Computed values

Compound; Space group; Case; Method; Remark; Result
out-diffusion of boron at the stepped (211) surface of rhodium; -; 1.4 B nm⁻², initial state: lowest-energy site 2.15–4.3 Å deep, final state: lowest-energy site ≤ 2.15 Å deep; r²SCAN+rVV10 on rescaled rev-vdW-DF2 geometries; "not checked against measurements; the slab may have a lower magnetic state"; overall electronic energy barrier (w/o ZPVE) 1.95 eV
W; Im-3m; ordered Pt-for-W substitution (1 per 16 W sites), W15Pt cell in Pm-3m, no net charge, uniaxial-stress tension in [100], other stress components zero; DFT (PBEsol); -; "tensile Cauchy stress σ at a strain of 1% 3.33 GPa; tensile Cauchy stress σ at a strain of 2.5% 7.83 GPa; tensile Cauchy stress σ at a strain of 5% 13.9 GPa; tensile Cauchy stress σ at a strain of 7.5% 18.3 GPa; tensile Cauchy stress σ at a strain of 10% 20.4 GPa; tensile Cauchy stress σ at a strain of 12.5% 20.6 GPa"
thermal ALD of Cu on Cu(111) with [Cu(iPr-amd)]2 as precursor and N2O as co-reactant; -; doses: 10 Pa for 2 s then 100 Pa for 10 s, with 5 s purges, iPr-amd: N,N'-diisopropylacetamidinate; a mean-field microkinetic model on optB88-vdW//rev-vdW-DF2 (worse than guessing on published processes); "this model missed its lab check; the precursor already loosens a ligand as it lands; the model has no sink for the precursor's carbon, so any that stays limits growth; saturation is unsure, as dense layers rebuild the surface; unlimited, CVD-like growth from an endless supply of gas"; net Cu GPC at 300 °C 6400 atoms/nm²
OsAl; Pm-3m; antisite disorder, long-range order parameter 0.00, where 1 is ordered and 0 random, begun with parallel moments, atoms at rest, averaged over directions; PBEsol + Kubo-Greenwood; "not checked against measurements; run without spin, though such a defect may be magnetic; the lattice partly rebuilt itself on relaxing; a cell changed shape, which a film might not allow; relaxed without spin"; "spin-up residual resistivity (spin parallel to the initial moments) 390 μΩ-cm; spin-resolved residual resistivity for spin opposite to the starting magnetization 390 μΩ-cm"